Calculated properties

[PBE0-D3(BJ)] gas-phase reaction MoH6 + H2O → MoH5(OH) + H2 (remark: not checked against measurements): enthalpy of reaction at 298 K = -146.8 kJ mol⁻¹, entropy change of the reaction at 298 K and 1 bar = -10 J/(mol K)
[RPBE on PBEsol geometries] cubic Rh in #225, Sc_Rh at the 60° 1/2⟨110⟩ dislocation, b = 1/2⟨110⟩, line direction ⟨110⟩, slip plane (111), defect spacing of 8.0 Å along the line (remark: the same calculation in r2SCAN missed its lab check in other metals): defect–dislocation binding energy, positive for attraction = 0.60 eV
[DFT (LDA)] m-Hf0.5Zr0.5O2 (P21/c), in-plane lattice fixed to the polar phase's (001) plane at +3% biaxial strain, most stable orientation of this phase, one Hf16Zr16O64 special quasirandom structure (remark: not checked against measurements): smallest of the three pseudocubic lattice parameters = 5.049 Å, median of the three pseudocubic lattice parameters = 5.147 Å, length of the longest pseudocubic cell edge = 5.354 Å
[rev-vdW-DF2//r2SCAN+rVV10] otherwise H-covered Si(110), reaction SnH4(g) → SnH3* + H* (dissociative adsorption) at two bonded surface atoms (bare Si and bare Si), 1.25 nm² cell (remark: not checked against measurements): adsorption energy before reaction (negative if bound) = -0.53 eV, E(product) − E(separated reactants) = -2.45 eV
[rev-vdW-DF2] interstitial C inside the layer in free-standing monolayer 2H-MoS2 (remark: the same atoms are lower as another defect; not checked against measurements): binding energy of the free neutral atom to the sheet (positive if bound) = 3.11 eV
[RPBE//rev-vdW-DF2] Ti(CH3CH(CH3)O)3(CH3C(CH3)O) adsorbed on Si-terminated C54-TiSi2(111) (remark: the same calculation in rev-vdW-DF2 missed its lab check): E_form using solid Ti and CH4, H2O and H2 gases as references = 8.20 eV
[DFT-r2SCAN] InAs (F-43m) with Be replacing 1.56% of the In atoms (2.8×10²⁰ cm⁻³), r2SCAN+rVV10-optimized lattice of the undoped material, ordered uncharged dopants (remark: not checked against measurements): SOC-induced change in E_VBM − EF (undoped host, rigid-band approximation, same hole concentration) = 0.083 eV
[optB88-vdW//rev-vdW-DF2] CH3C(O)CHC(CH2)O adsorbed on the Ni(111) surface (remark: the same calculation in rev-vdW-DF2 missed its lab check): energy of formation from CH4(g), H2O(g) and H2(g) = 4.61 eV
[CCSD(T)//ωB97X-D3(BJ)] capture of a free electron by vapor-phase SiH3(OAc) with dissociation to SiH3⁻ + OAc (remark: not checked against measurements): thermochemical onset at 0 K = 3.54 eV
[harmonic transition-state theory on rev-vdW-DF2] the reaction NiI2* → NiI* + I* on Ni-terminated δ-Ni2Si(100) (axes b < a < c) (remark: this method missed its lab check on barriers; no saddle, as the path falls straight to the products): log10(k1/s⁻¹), forward step, T = 200 °C = 13.0, log10(k1/s⁻¹), forward step, T = 300 °C = 13.1, log10(k1/s⁻¹), forward step, T = 400 °C = 13.0, log₁₀(k_−1/s⁻¹), reverse step, per site with θ = 1 for each reacting adsorbate, T = 300 °C = 10.5
[r2SCAN+rVV10 with HSE06 band edges] zincblende GaSb in #216, Cl substitutional on Sb, at the chemical-potential limit giving the lowest formation energy, Δμ(Cl) = -1.89 eV, Δμ(Sb) = -0.42 eV (elemental references) (remark: an unsure finite-size correction; not checked against measurements): defect formation energy at the valence band maximum (q = -2) = 3.77 eV, defect formation energy at the valence band maximum (q = -3) = 5.12 eV, defect formation energy at the valence band maximum (q = -4) = 6.40 eV
[rev-vdW-DF2] H loss from adsorbed cyclopentadienyl to give cyclo[CCHCHCHCH]* and H* on Ir(211) (remark: not checked against measurements): reaction energy with each species adsorbed separately = 0.11 eV
[DFT-r2SCAN] cubic WN in #221, one F atom captured by the W monovacancy, F coordination: 3 W, host N off-site: shortest F-W interatomic distance = 2.18 Å, F–vacancy distance (vacancy on the nearest ideal N site) = 0.01 Å, distance from F to the nearest W vacancy = 2.1 Å
[DFT-r2SCAN] non-polar orthorhombic (Pbcn) HfO2 with Gd on 3.12% of the cation sites and Nb on 3.12% of the cation sites, stress-free, one quasi-random Hf30GdNbO64 cell (remark: not checked against measurements): energy relative to the polar orthorhombic Pca2_1 phase = 18.8 meV per formula unit
[B2GP-PLYP-D3(BJ)//ωB97X-D3(BJ)] AsH2 + I⁻ channel of DEA to gaseous AsH2I (remark: not checked against measurements): thermochemical onset at 0 K = -0.89 eV
[RPBE-D3//r2SCAN+rVV10] Hf(NMe2)4 adsorbed on hydroxylated monoclinic HfO2(-111), with 2.3 terminal OH and 2.3 bridging OH per nm², not dissociated, surface concentration 0.76E14 cm-2 (remark: not checked against measurements; at best metastable, as a reacted form is lower in r2SCAN+rVV10): adsorption energy, negative when adsorption is favourable = -2.38 eV